## ZnGeAs2 [R3m], neutral Li interstitial, 28-atom cell, from the pure elements
revPBE+D3(BJ) results
remark: doubtful: it includes the strain energy of another functional's geometry
defect formation energy: -1.02 eV

## monoclinic MoSTe [#8], sheet, 1-layer-thick film
PET-MAD-S 1.6+D3(BJ) (machine-learned potential) results
energy of formation: -0.57 eV per atom

## monoclinic YScTa2O8 (yttrium scandium tantalum oxide) [#3], neutral V_O defect (next to 1 Sc, 1 Ta and 1 Y), 24-atom cell, chemical potentials of the pure elements
LDA results
defect formation energy: 7.20 eV

## 3C-Ag
LDA results
density of states within about 0.4 eV of the Fermi level: 0.292 states/eV per atom